PBEsol run on Co in P63/mmc, randomly distributed Si_Co substitutional defects, concentration of 6.2 per 100 lattice sites, magnetic moments initialized parallel finished: mean absolute local magnetic moment = 1.36 μ_B, largest local magnetic moment magnitude = 1.58 μ_B
LDA on PBEsol geometries run on CoSi in P213, randomly placed Si vacancies, 3.1 per 100 lattice sites, or 6% of the Si sites, begun with parallel moments finished: mean absolute local magnetic moment = 0.01 μ_B, largest local magnetic moment magnitude = 0.51 μ_B